Computed values

a (V_S + 2F) defect near the interface of amorphous HfO₂ with a WS₂ monolayer (interface 1, 1.5 Å deep in the monolayer WS₂) was studied in HISS (remark: one site in one model; includes a wider rearrangement of the stack; involves a charge at which the stack's own anions bond to each other; the same calculation in HSE06 missed its lab check), where its transition level above valence band of monolayer WS2 (+2/0) equals 0.44 eV.
Titanium atoms randomly occupying ruthenium lattice sites in elemental ruthenium (P6₃/mmc, hexagonal) (6.2 for every 100 atomic sites of the perfect crystal) was studied in DFT (PBEsol), where its density equals 12.2 g/cm³ and its volume change from the perfect crystal with as many sites (uncertain by 0.5 points or more) equals 0.8 %.